{"formula": "Zr4Al3", "sg": "P6/mmm", "case": "0.2 at.% excess Zr", "xc": "RPBE + dilute-defect thermodynamics", "remark": "the same calculation in r2SCAN missed its lab check on diffusion in compounds", "effective activation energy at 300 °C of diffusion by the Zr vacancy, formation plus migration (along c) [eV]": 2.90}
{"formula": "ZrSi", "sg": "#63", "case": "0.2 at.% excess Zr", "xc": "RPBE + dilute-defect thermodynamics", "remark": "the same calculation in r2SCAN missed its lab check on diffusion in compounds; a lower path may exist", "effective activation energy at 300 °C of diffusion by the Zr vacancy, formation plus migration (along a) [eV]": 7.07, "effective activation energy at 300 °C of diffusion by the Si antisite-vacancy pair, formation plus migration (along a) [eV]": 12.79, "effective activation energy at 300 °C of diffusion by the Zr interstitial, formation plus migration (along a) [eV]": 7.34}